Calculated properties

## Si11C (P-4m2), neutral Si vacancy (site 4 of 6), 48-atom cell
AM05 results
electronic DOS in a window of about ±0.4 eV centered on the Fermi energy: 0.132 states/eV per atom